- Pd2Si (space group P-62m), Pt_Pd, lowest-energy inequivalent site, rich limits bounded by the elemental phases or spontaneous vacancy formation, competing compounds not considered: PBEsol on r2SCAN geometries (remark: not checked against measurements) heat of solution of bulk platinum at the Pd-rich limit -0.04 eV, heat of solution of bulk platinum at the Si-rich limit -1.19 eV